Computed values

Formula; Symmetry; Theory; Density [g/cm³]; Energy above competing phases [meV/atom]; Cohesive energy [eV/atom]
yttrium titanium tantalum oxide; P312, No. 149; r²SCAN; 6.14; 32; 7.19